DFT results

| formula | symmetry | functional | mean phonon frequency (Sn) [cm-1] | mean phonon frequency (S) [cm-1] |
|---|---|---|---|---|
| Sn5S6 | C2/m | r2SCAN+rVV10 | 90 | 161 |